Calculated properties

Task: estimate the GGA-PBEsol result for a thin film exposing the (110) face of TiCoNiCu (roughly 8 angstroms thick).
Answer: E_vac − EF 4.60 eV

Task: estimate the GGA-PBEsol result for a thin film exposing the (111) face of YbPb3 (roughly 8 Å in thickness, outermost Pb sites occupied by Pd).
Answer: E_vac − EF 3.56 eV